Computed values

compound & space group & system & functional & remark & result \\
\hline
wurtzite GaN & P63mc & Cd on Ga's site next to interstitial Ga & HSE06 & - & metastable trap level Et − Ev (+2/+1) 2.85 eV; metastable trap depth Ec − Et (+2/+1) 0.35 eV; metastable trap level Et − Ev (+1/0) 2.61 eV; metastable trap depth Ec − Et (+1/0) 0.59 eV \\
monoclinic ZrO2 & P21/c & C on O's site next to F on O's site & r²SCAN & C_O–F_O(+7) may not be converged & metastable trap level Et − Ev (+7/+6) 2.13 eV \\
monoclinic HfO2 & P21/c & N on O's site next to interstitial H & HSE06 & - & metastable trap level Et − Ev (+1/0) 1.15 eV; metastable trap depth Ec − Et (+1/0) 4.53 eV; metastable trap level Et − Ev (-1/-2) 3.39 eV; metastable trap depth Ec − Et (-1/-2) 2.29 eV \\
beta-N4Si3 & - & complex formed by a silicon antisite on the nitrogen site and a nitrogen vacancy defect & r²SCAN & - & metastable trap level Et − Ev (0/-1) 2.87 eV; metastable trap level Et − Ev (-1/-2) 3.07 eV \\